Q: What does r2SCAN give for interstitial O in fergusonite LaNbO4 in C2/c?
A: The interstitial oxygen binding energy is -1.11 eV, the relaxation volume of one O interstitial is 9.7 Å3 and the change in total magnetic moment of the cell on adding one O atom is 0.00 Bohr magnetons.

Task: estimate the r2SCAN result for an O interstitial (Oᵢ) in hexagonal Nb₅GaSn₃ in P6₃/mcm, No. 193.
Answer: interstitial oxygen binding energy 1.50 eV, relaxation volume of one O interstitial 12.3 Å3 and change in total magnetic moment of the cell on adding one O atom 0.00 Bohr magnetons

Q: What does r2SCAN give for interstitial O in Ba6Nb2O11 in Cm?
A: The interstitial oxygen binding energy is 0.22 eV, the relaxation volume of one O interstitial is 18.2 Å3 and the change in total magnetic moment of the cell on adding one O atom is 0.00 Bohr magnetons.

Task: estimate the r2SCAN result for an O interstitial (Oᵢ) in tetragonal Hf₈Ni₉Sn₈ in P-4m2, No. 115.
Answer: interstitial oxygen binding energy 2.01 eV, relaxation volume of one O interstitial 9.1 Å3 and change in total magnetic moment of the cell on adding one O atom 0.00 Bohr magnetons